Simulation summary

We ran hybrid DFT (HSE06) on triclinic boric acid (No. 2) and found that its calculated band gap is 8.18 eV.
We ran hybrid DFT (HSE06) on trigonal BaPdNpO6 (No. 163) and found that its calculated band gap is 2.87 eV.